First-principles data

With DFT-HSE06, we obtain for Zn7ReO8(O2)4 (space group P1) a theoretical band gap of 2.03 eV.
Calculations on SiSeS (space group P21/c) with DFT-HSE06 yield a theoretical band gap of 3.70 eV.
With DD-RSH-CAM with spin-orbit coupling, we obtain for Ag2SiP2 (space group I-42d) a theoretical band gap of 0.72 eV.
Calculations on NiV2O6 (space group P-1) with DFT-HSE06 yield a theoretical band gap of 3.16 eV.